Calculated properties

compound & symmetry & case & theory & remark & surface energy [J/m²] \\
\hline
(100) CuInS2 surface & Pnma, No. 62 & 12.8 Å thin film & HSE06 & - & 0.23 \\
(0001) Ti6Sn2O surface & P-3m1, No. 164 & 9.4 Å thin film & r2SCAN & - & 1.96 \\
(10-11) YMn6Ge6 surface & P6/mmm, No. 191 & 11.6 Å thin film & LDA & doubtful: it includes the strain energy of another functional's geometry & 2.23 \\
(010) LaBiO3 surface & P21/c, No. 14 & 9.5 Å thin film & MACE-MPA-0 (machine-learned potential) & - & 0.24 \\